formula	space group	case	theory	result
(100)-oriented ordered Zr<sub>0.5</sub>Ti<sub>0.5</sub>Si surface	No. 31	3.7 Å film	PBEsol	surface formation energy 2.14 J/m²
AlGa<sub>5</sub>PAs<sub>5</sub>	No. 156	tellurium-for-arsenic substitution (Te<sub>As</sub>) (site 4 of 5), 20% Te	PBE	lattice parameter along the a axis 4.064 Å; lattice parameter c 20.67 Å; mean dopant-site bond length (CN = 4) 2.736 Å; change in average atomic volume 6.224 %